DFT results

Q: What does MACE-MPA-0 (machine-learned potential) give for Al$_2$YLaO$_6$ (space group R32, #155) (+0.8% (0001) biaxial strain)?
A: The strain energy is 1.904 meV per atom and the average of the two in-plane principal stresses (tension taken as positive) is 3.489 GPa.

Q: What does DFT-PBE give for Ruddlesden-Popper Ba2ZrO4 (space group I4/mmm) (-1.5% uniaxial strain along [110])?
A: The strain energy is 1.932 meV per atom and the uniaxial stress σ (positive in tension) is -2.320 GPa.

Task: estimate the DFT (r2SCAN) result for ordered Hf$_{0.5}$Zr$_{0.5}$O$_2$ (space group Pc, #7) (+1% [100] uniaxial strain, lateral dimensions fixed).
Answer: strain energy 1.227 meV per atom and uniaxial stress σ (positive in tension) 3.367 GPa

Q: What does PET-OMAD-S (machine-learned potential) give for NaPdPSe4 (space group I4/mcm) (under biaxial strain of -1% in the (100) plane)?
A: The strain energy is 1.046 meV per atom and the average of the two in-plane principal stresses (tension taken as positive) is -0.674 GPa.

Q: What does MACE-MPA-0 (machine-learned potential) give for NbMnSi$_2$ (space group P2$_1$, #4) (uniaxial strain ∥ [010]: +1.6%)?
A: The strain energy is 2.671 meV per atom and the uniaxial stress σ (positive in tension) is 3.686 GPa.

Task: estimate the DFT-PBEsol result for a two-dimensional crystal of Si$_3$C$_5$ (in-plane strain: -1.6%, biaxial).
Answer: strain energy 9.856 meV per atom and mean in-plane stress (σ$_{xx}$ + σ$_{yy}$)/2 (negative in compression) -5.005 N/m

Q: What does DFT (LDA) give for GaAs (gallium monoarsenide) (+2% biaxial strain parallel to (001), zero out-of-plane strain)?
A: The strain energy is 8.810 meV per atom and the average of the two in-plane principal stresses (tension taken as positive) is 3.040 GPa.

Task: estimate the MACE-MPA-0 (machine-learned potential) result for CuAu-ordered In$_{0.5}$Ga$_{0.5}$Sb (strained +5.4% in shear between [100] and [001]).
Answer: strain energy 8.689 meV per atom and shearing stress (τ) 1.558 GPa

Task: estimate the DFT-PBEsol result for a two-dimensional crystal of ZrSe$_2$ (zirconium(IV) selenide) (uniaxial ε = +1.2% along the shortest lattice translation).
Answer: strain energy 1.099 meV per atom and uniaxial membrane stress (negative in compression) 0.758 N/m

Q: What does MACE-MPA-0 (machine-learned potential) give for Sn$_4$NbSc (space group I422, #97) (-1.5% (110) biaxial strain)?
A: The strain energy is 3.723 meV per atom and the average of the two in-plane principal stresses (tension taken as positive) is -1.734 GPa.

Q: What does MACE-MPA-0 (machine-learned potential) give for Al$_2$Cu$_5$Ni (space group R$\bar{3}$m, #166) (-3% (11$\bar{2}$0) biaxial strain)?
A: The strain energy is 22.07 meV per atom and the average of the two in-plane principal stresses (tension taken as positive) is -10.37 GPa.

Task: estimate the RPBE result for KNaI2 (space group R-3m) (+3% biaxial strain in the (0001) plane, other dimensions held).
Answer: strain energy 5.111 meV per atom and average of the two in-plane principal stresses (tension taken as positive) 0.604 GPa

Task: estimate the MACE-MPA-0 (machine-learned potential) result for ZnCdMgO$_3$ (space group Imm2, #44) (uniaxial strain ∥ [100]: +1.5%).
Answer: strain energy 0.888 meV per atom and uniaxial stress σ (positive in tension) 1.374 GPa

Task: estimate the SevenNet-l3i5 (machine-learned potential) result for BiLi$_2$AsF$_{12}$ (space group P$\bar{1}$, #2) (uniaxial strain ∥ [001]: -1%).
Answer: strain energy 0.109 meV per atom and uniaxial stress σ (positive in tension) -0.252 GPa

Q: What does PET-OMAD-S (machine-learned potential) give for TaSiC$_2$ (space group P3m1, #156) (-0.5% (0001) biaxial strain)?
A: The strain energy is 0.714 meV per atom and the average of the two in-plane principal stresses (tension taken as positive) is -1.885 GPa.

Q: What does rVV10 give for MoW$_2$S$_6$ (space group P3m1, #156) (-3% (0001) biaxial strain)?
A: The strain energy is 29.48 meV per atom and the average of the two in-plane principal stresses (tension taken as positive) is -8.871 GPa.

Q: What does PET-OMAD-S+D3(BJ) (machine-learned potential) give for ordered Cd$_{0.25}$Zn$_{0.75}$O (space group Cm, #8) (uniaxial strain ∥ [100]: +2%)?
A: The strain energy is 1.335 meV per atom and the uniaxial stress σ (positive in tension) is 1.744 GPa.

Task: estimate the DFT-PBEsol result for Cd$_3$HgS$_2$Se$_2$ (space group P3m1, #156) (+2% (0001) biaxial strain).
Answer: strain energy 5.419 meV per atom and average of the two in-plane principal stresses (tension taken as positive) 1.726 GPa

Task: estimate the PBEsol+D3(BJ) result for MgZnO2 (space group R3m) (-1.2% biaxial strain in the (0001) plane).
Answer: strain energy 2.975 meV per atom and average of the two in-plane principal stresses (tension taken as positive) -3.158 GPa

Q: What does DFT (LDA) give for ZnO (space group P4/mmm) (+1.2% biaxial strain in the (001) plane)?
A: The strain energy is 6.007 meV per atom.

Q: What does SCAN give for WSTe (space group P$\bar{6}$m2, #187) (uniaxial strain ∥ [11$\bar{2}$0]: +2.4%) (remark: doubtful: it includes the strain energy of another functional's geometry)?
A: The strain energy is 2.600 meV per atom.

Q: What does DFT (LDA) give for ZnSiN$_2$ (zinc silicon nitride) (space group P2$_1$/c, #14) (-1.5% biaxial strain parallel to (001), zero out-of-plane strain)?
A: The strain energy is 6.727 meV per atom and the average of the two in-plane principal stresses (tension taken as positive) is -7.028 GPa.

Q: What does DFT (r2SCAN) give for BaSrTi2O6 (space group Fm-3m) (+1.5% biaxial strain in the (001) plane)?
A: The strain energy is 5.761 meV per atom and the average of the two in-plane principal stresses (tension taken as positive) is 5.118 GPa.

Task: estimate the rev-vdW-DF2 result for ZrMoTe4 (space group P-6m2) (+4.5% biaxial strain in the (0001) plane).
Answer: strain energy 36.19 meV per atom and average of the two in-plane principal stresses (tension taken as positive) 4.537 GPa

Q: What does DFT-PBEsol give for SnGeSi$_2$O$_8$ (space group C2, #5) (+1.5% (001) biaxial strain) (remark: doubtful: it includes the strain energy of another functional's geometry)?
A: The strain energy is 2.435 meV per atom.

Q: What does PBE+D3 give for Zn2STe (space group R3m) (+1.6% biaxial strain in the (0001) plane, other dimensions held)?
A: The strain energy is 5.051 meV per atom and the average of the two in-plane principal stresses (tension taken as positive) is 2.028 GPa.

Q: What does MS2 give for a two-dimensional crystal of Sb (elemental antimony) (in-plane strain: -1%, biaxial)?
A: The strain energy is 2.381 meV per atom and the mean in-plane stress (σ$_{xx}$ + σ$_{yy}$)/2 (negative in compression) is -0.769 N/m.

Task: estimate the PET-OMAD-S (machine-learned potential) result for SiO$_2$ (silicon(IV) oxide) (space group P6$_4$22, #181) (uniaxial strain ∥ [1$\bar{1}$00]: -0.75%).
Answer: strain energy 0.282 meV per atom and uniaxial stress σ (positive in tension) -0.871 GPa

Q: What does EAM (force field) give for Co2Ni3Cu3 (space group P4mm) (+1% biaxial strain in the (110) plane)?
A: The strain energy is 1.070 meV per atom and the average of the two in-plane principal stresses (tension taken as positive) is 1.470 GPa.

Task: estimate the DFT-PBE result for α-trisilicon tetranitride (-0.5% (0001) biaxial strain).
Answer: strain energy 0.847 meV per atom and average of the two in-plane principal stresses (tension taken as positive) -2.380 GPa

Q: What does PET-OMAD-S (machine-learned potential) give for TiMo3CN3 (space group P3m1) (-0.8% biaxial strain in the (0001) plane)?
A: The strain energy is 2.407 meV per atom and the average of the two in-plane principal stresses (tension taken as positive) is -4.971 GPa.

Task: estimate the DFT-PBEsol result for K2TaNbO6 (space group Pm) (+3% uniaxial strain along [001]).
Answer: strain energy 4.208 meV per atom and uniaxial stress σ (positive in tension) 3.397 GPa